Simulation summary

DFT-HSE06 predicts that the Nb-Zr pair (Nb_Hf–Zr_Hf) in monoclinic HfO2 in P2_1/c, #14 (charge -1, spin 1, about C1 symmetry, nucleus: Nb with 7 O at 2.11 to 2.28 Å, part of the defect and with the most spin) (remark: transition-metal guests' couplings missed their lab check; the orbital term is left out, and may be large) has an anisotropic hyperfine constant b of ⁹³Nb (A∥ = a + 2b) of 26.0 MHz.